Simulation summary

InGaZnO4 quenched into the amorphous state at 3 K ps⁻¹, O atom (bonded to 3 In; 3.89 Å from the defect) at an O vacancy holding two H (charge +2; as one H on metal and a hydroxyl; the missing O was bonded to 1 In, 1 Ga and 2 Zn; nearest metals Ga at 1.9 Å, Zn at 2.1 Å, Zn at 2.5 Å, In at 2.6 Å and Ga at 3.5 Å)
functional: LAK on r²SCAN geometries
remark: such values missed their lab check; a learned potential made the glass; includes a lasting rearrangement of the glass
¹⁷O quadrupole coupling constant (C_Q): 3.10 MHz